First-principles data

Within r2SCAN, iron molybdenum oxide (Fe₂Mo₃O₁₂) (Pm) (element: Fe) is found to have a maximum isomer shift difference Δδ between ⁵⁷Fe sites of 0.07 mm/s and a ⁵⁷Fe quadrupole splitting of 0.97 mm/s.

Within r2SCAN, iron fluoride (FeF₃) (Im-3) (element: Fe) is found to have a maximum isomer shift difference Δδ between ⁵⁷Fe sites of 0.00 mm/s and a ⁵⁷Fe quadrupole splitting of 0.00 mm/s.

KFe(CN)₃ (R-3m) (element: Fe) was studied in r2SCAN, where its maximum isomer shift difference Δδ between ⁵⁷Fe sites equals 0.48 mm/s and its ⁵⁷Fe quadrupole splitting equals 0.01 mm/s.